Cu<sub>3</sub>V<sub>2</sub>O<sub>8</sub> (P2<sub>1</sub>/c, No. 14), O-site S (S<sub>O</sub>) (site 1 of 4), 1/16 substitution by r2SCAN (remark: not the ground state) → unit-cell parameter a 6.278 Å, b lattice parameter 8.206 Å, unit-cell parameter c 6.467 Å, average of the 3 shortest interatomic distances from the doping site 2.197 Å, relative change in volume per atom 4.695 %